Simulation summary

Ge on Al's site next to a vacancy of Al in alpha-Al2O3 [R-3c] (charge +1, spin 3/2, about C3 symmetry, nucleus: Al with 6 O at 1.82 to 2.00 Å, 1.93 Å from the atom with the most spin, mean of 3 alike) was studied in r²SCAN on HSE06 geometries (remark: a state with opposed spins is lower; the ground state is unsure; the isotropic part lacks core polarization), where its isotropic ²⁷Al HFCC equals -7.33 MHz and its ²⁷Al anisotropic hyperfine constant b (A∥ = a + 2b) equals 0.39 MHz. Within PBEsol on HSE06 geometries, the N_i defect in AlN (charge +2, spin 1/2, about C1 symmetry, nucleus: Al with 4 N at 1.82 to 1.99 Å, 2.54 Å from the atom with the most spin) (remark: the isotropic part lacks core polarization) is found to have an isotropic ²⁷Al HFCC of 37.7 MHz and a ²⁷Al anisotropic hyperfine constant b (A∥ = a + 2b) of 6.00 MHz.